Computed values

[PET-OMAD-S (machine-learned potential)] Al3Ca3Ge2Pd [P-62m]: formation energy per atom = -0.68 eV/atom
[HSE06] Al4GaLa3O12 [Cm]: formation energy per atom = -3.11 eV/atom
[r2SCAN+SOC] Hf5Sb2Sn [I4/mcm] (remark: doubtful: it includes the strain energy of another functional's geometry): formation energy per atom = -0.51 eV/atom
[r2SCAN] AlAs8Bi2Ga5In4 [C2]: formation energy per atom = -0.31 eV/atom
[r2SCAN+rVV10] BaRh2Sb [R-3m]: formation energy per atom = -0.60 eV/atom
[HSE06] MgAg2TeSe4 [Imma] (remark: doubtful: it includes the strain energy of another functional's geometry): formation energy per atom = -0.34 eV/atom
[HSE06] Al4Se4TeS [Pmm2]: formation energy per atom = -0.95 eV/atom
[LDA] Ca4IrPtRh2Si4 [Pm] (remark: doubtful: it includes the strain energy of another functional's geometry): formation energy per atom = -0.89 eV/atom